First-principles data

[r2SCAN+rVV10] amorphous MgAl2O4, reaction Al-O + HF → Al-F + H-O of one molecule with one Al-O bond, at one 1.74 Å bond picked as typical, with the attacked Al bonded to 4 O, and the leaving O to 2 Al and 1 Mg at angles of 94° and 122° to the bond (remark: this method missed its lab check on reaction energies; a learned potential made the glass; other bonds change too; the search is unsure in glasses with a metal; the molecule falls apart with no barrier; the attacked bond doesn't fully break; includes a lasting rearrangement of the glass): ΔE_rxn (vs. free molecule + empty glass, negative = favourable) = -0.37 eV
[optB88-vdW//rev-vdW-DF2] dissociation of adsorbed AlHCl2 into adsorbed AlHCl and Cl on the Al/Ru-terminated RuAl(110) surface (remark: this method puts whole depositions too far uphill): reaction energy relative to isolated adsorbed species, without coadsorbate interactions = -0.12 eV